{"formula": "Ir2S3", "sg": "Pbcn", "xc": "r²SCAN", "ρ [g/cm^3]": 10.10, "formation energy with respect to competing phases [meV per atom]": -18, "E_coh [eV atom⁻¹]": 5.13, "observed": "density = 10.2 g/cm³ (orthorhombic, 298 K), cohesive energy = 5.06 eV per atom"}
{"formula": "YTh6C", "sg": "R3m", "xc": "r²SCAN", "ρ [g/cm^3]": 10.49, "E_coh [eV atom⁻¹]": 6.01}